Simulation summary

r2SCAN on HSE06 geometries predicts that the N–N complex (N_O–N_O) in corundum (Al2O3) (charge -1, spin 1/2, about C1 symmetry, nucleus: Al with 5 O at 1.87 to 1.98 Å and 1 N at 1.99 Å, 4.58 Å from the atom with the most spin) has a quadrupole coupling eQVzz/h of ²⁷Al of -2.50 MHz and a net spin on the atom (in its Voronoi cell) of 0.029 electrons.